crystal, space group, functional, bare plasma frequency ωpl [eV], Fermi velocity vF (rms) [×10⁵ m/s], resistivity–mean free path product (ρλ) [×10⁻¹⁶ Ω m²], minimum plasma energy ħω_p [eV], largest intraband plasma frequency [eV], resistivity–mean free path product along the best axis [×10⁻¹⁶ Ω m²]
ZrVRh₆, #123, r2SCAN meta-GGA, 5.44, 5.18, 9.22, 4.89, 5.70, 8.40
Y₃Ni₄In₂, #12, r2SCAN meta-GGA, 3.38, 3.55, 17.0, 2.45, 4.31, 11.5